Computed values

CsLiOsH6 [Cm]
functional: DFT-r2SCAN
hole mass (along b): 1.0 m_e